DFT results

formula	space group	system	method	remark	result
(100) Nb₄FeP surface	No. 97	-	DFT-r2SCAN	-	surface energy 2.59 J/m2
Al₂GeO₅	No. 58	-	DFT-r2SCAN	-	volume 11.3 Å³/atom
Fe₁₄GaGe	No. 65	-	DFT-r2SCAN	-	calculated band gap 0.00 eV
(112̄0) SrAlSiH surface	No. 156	-	DFT-r2SCAN	-	ionization energy 4.11 eV
Cr₅Al₂C₃	No. 166	-	DFT-r2SCAN	-	density 5.36 g/cm³; energy above competing phases 18 meV/atom; cohesive energy 4.83 eV/atom; states at Fermi level 0.49 per eV per atom
(011̄2) Mn₅Co₆Ga surface	No. 164	-	DFT-r2SCAN	-	surface energy 2.48 J/m2
(105) Fe₅SiB₂ surface	No. 140	-	DFT-r2SCAN	-	surface energy 2.51 J/m2
CaHg₈	No. 139	-	the RPA on formation and cohesion (on r2SCAN's orbitals)	-	cohesive energy by the RPA 0.75 eV per atom; formation energy by the RPA -0.22 eV per atom
Ga₂TeSe₂	No. 109	-	DFT-r2SCAN	-	bulk modulus 26 GPa
(112̄1) Sc₃ZnGa₂ surface	No. 164	-	DFT-r2SCAN	-	surface energy 1.46 J/m2
Sc₂TeSe₂	No. 70	-	DFT-r2SCAN	-	density 4.72 g/cm³; energy above competing phases 15 meV/atom; cohesive energy 4.86 eV/atom
Mg₂ZnO₃	No. 71	-	DFT-r2SCAN	-	net magnetic moment 0.00 μB/atom
Ti₆TlSb	No. 38	no spin	DFT-r2SCAN	-	formation energy -0.23 eV/atom
(112̄0) ScSbTe₃ surface	No. 160	-	DFT-r2SCAN	-	surface energy 0.48 J/m2
Lu2MnSe4	Fd-3m	-	r2SCANh	-	band gap by r2SCANh 2.26 eV; excess of the least direct gap over the band gap by r2SCANh 0.00 eV
Ni₂InSbO₆	No. 146	-	PBEsol+DMFT at 600 K, paramagnetic	-	largest instantaneous local moment along one axis by DMFT 1.92 μB; paramagnet's largest lasting local moment along one axis by DMFT 1.89 μB; paramagnet's gap by DMFT 2.4 eV
MgCo4(TeO3)4Br2	C2/c	-	r2SCAN+U+rVV10	-	density 5.23 g/cm³; energy above competing phases -5 meV/atom
RbOH	No. 11	-	DFT-HSE06	-	calculated band gap 4.93 eV
Pt₂SnSb₂Te	No. 4	no spin	DFT-r2SCAN	-	formation energy -0.54 eV/atom
LiZrGa	No. 129	-	DFT-r2SCAN	-	calculated band gap 0.00 eV
(021) Hf₃MoZn₂ surface	No. 65	-	DFT-r2SCAN	-	surface energy 2.05 J/m2
(001) CdMn₂O₄ surface	No. 141	-	DFT-r2SCAN	-	ionization energy 4.81 eV
(111) Hf₂N surface	No. 136	-	DFT-r2SCAN	-	work function 4.06 eV
CuGa₃P₂Se₂	No. 5	-	DFT-r2SCAN	-	net magnetic moment 0.00 μB/atom
MgCrAs	Amm2	-	DFT-r2SCAN	-	volume 17.5 Å³/atom
Ba2S3	I41md	-	r2SCAN+rVV10	-	volume 28.5 Å³/atom
Ba	Fm-3m	-	DFT-r2SCAN	-	net magnetic moment 0.00 μB/atom
Fe₅GaGe₂	No. 13	-	DFT-r2SCAN	the magnetic order is undecided	net magnetic moment 0.00 μB/atom
(0001) Y₄Mg₃Tl surface	No. 166	-	DFT-r2SCAN	-	surface energy 1.13 J/m2
(010) Li₄P₂O₇ surface	No. 2	-	DFT-r2SCAN	-	surface energy 0.35 J/m2
Al₂TeS₂	No. 9	-	DD-r2SCANH with spin-orbit coupling	-	excess of the least direct gap over the band gap by DD-r2SCANH 0.06 eV
Na₆OTe₂	No. 164	-	diffusion Monte Carlo on cohesion (with LDA's fixed nodes)	-	cohesive energy by diffusion Monte Carlo 2.75 eV per atom